gaseous SnEt2Cl2⁺, doublet, cation of: dichlorodiethyltin by ωB97X-D3(BJ) -> highest Hirshfeld spin population on one ethyl ligand 0.67, unpaired spin population on each chlorine from Hirshfeld analysis 0.04